| Formula | Space group | Theory | Result |
|---|---|---|---|
| HfMg2Zn2Zr7 | I4mm, tetragonal | HSEsol | density of states within about 0.4 eV of the Fermi level 0.612 states/eV per atom |
| FePtNi2 | F222 | DFT (PBEsol) | density of states within about 0.4 eV of the Fermi level 1.055 states/eV per atom; spin polarisation near the Fermi level -35.33 %; highest zone-centre vibration of the computed cell 274.7 cm⁻¹; largest spin moment on one atom 2.911 μB |